First-principles data

Crystal	Symmetry	System	experimental value	Theory	Remark	Density of states within about 0.2 eV of the Fermi level [states/eV per atom]	Mean Fermi velocity [10⁵ m/s]	Spin polarisation near the Fermi level [%]	Largest spin moment on one atom [μB]
alpha-manganese(II) sulfide	Fm-3m	biaxial ε_∥ = -2.4%, (001) plane	unstrained MnS (α, Fm-3m): ordered moment 5 μB (for Mn, low temperature, neutron diffraction)	revPBE	not the ground state	0.519	5.603	-6.82	4.071